Formula, Space group, Functional, Linear dichroism in Li K-edge XAS [Mb], Redshift of the first lithium K-edge peak from the conduction band onset by the Bethe-Salpeter equation [eV]
ordered Cs0.75Li0.25F, "R-3c, no. 167", BSE on r2SCAN, 16.20, 2.5